{"formula": "CuTiAu₄", "sg": "Amm2", "case": "superlattice with 1/1 periodicity", "xc": "DFT-PBEsol", "D(E) averaged from about 0.4 eV below to about 0.4 eV above EF [states/eV per atom]": 0.719, "spin polarization near EF [%]": 15.16, "maximum spin magnetic moment on a single atom [μ_B]": 0.415}
{"formula": "Ir4Co3Ni3", "sg": "P4/mmm", "case": "1 + 1 superlattice", "xc": "MGGAC", "D(E) averaged from about 0.4 eV below to about 0.4 eV above EF [states/eV per atom]": 1.010, "spin polarization near EF [%]": -29.25, "maximum spin magnetic moment on a single atom [μ_B]": 2.123}